r²SCAN+rVV10 gives the Au2MgSc(110) surface (Fm-3m) a surface energy per unit area of 1.4 J m⁻².

r2SCAN predicts that the HfLu2(001) surface (C2/m) has a surface energy per unit area of 1.4 J m⁻².

r2SCAN gives the InNi4Ca(100) surface (F-43m) a surface energy per unit area of 1.5 J m⁻².

r2SCAN gives the InNi2La2(041) surface (Cmmm) (spin polarisation off) a surface energy per unit area of 0.9 J m⁻².